Computed values

Crystal; System; Functional; Remark; Lower limit of the base-10 logarithm of the rate of uptake on TiN(100) relative to that on SiO2 at 150 °C; Lower limit of the base-10 logarithm of the rate of uptake on TiN(100) relative to that on SiO2 at 250 °C; Upper limit of log10 of the uptake rate on TiN(100) over that on SiO2 at 150 °C; Upper limit of log10 of the uptake rate on TiN(100) over that on SiO2 at 250 °C
clean TiN(100) vs. a-SiO2 with 4.1 OH/nm²; "initial uptake of tricarbonyl(trimethylenemethane)ruthenium after the inhibitor acetic acid (100 Pa; a layer with a one-molecule gap in each cell wherever it stays), precursor partial pressure 10 Pa"; transition-state theory on r2SCAN+rVV10 (no better than guessing on published processes); "this method missed its lab check on sticking probabilities; first steps on ideal surfaces, not a film's selectivity; one patch of a glass that a learned potential made; the limits are for a further step that takes 1 s or no time; the reference surface relaxed to a lower form; the slab has a lower form; this approach missed its lab check on selectivity; uptake on TiN(100) is rough"; -0.1; -0.1; 11.4; 11.5